We ran r²SCAN on the (230) surface of Ag2HgGeSe2S2 in Pc (remark: perhaps lowered by a distortion) and found that its surface energy is 0.24 J/m². When monoclinic ordered ZnSiAs$_{1.5}$P$_{0.5}$ in C2 is calculated with HSE, the calculated least direct gap is 1.76 eV and the calculated band gap with spin-orbit coupling is 1.71 eV. We ran r2SCAN+rVV10 on the (010) surface of Al5O6(BO3) in Cmc21 (remark: a learned potential puts a cut that couldn't be used 0.18 J/m² lower) and found that its semilocal electron affinity is 3.28 eV and its semilocal ionisation energy is 8.76 eV. We ran band alignment (HSE06, as a correction to r2SCAN+rVV10) on the (100) surface of orthorhombic CuGa$_{3}$As$_{2}$Te$_{2}$ in Fmm2 (against: water) (remark: from the mean of two faces 0.3 eV apart) and found that its margin for making hydrogen at pH 7 by HSE06 is 0.14 eV, its margin for making oxygen at pH 7 by HSE06 is -0.18 eV and its limiting margin for splitting neutral water by HSE06 at the most stable face is -0.18 eV.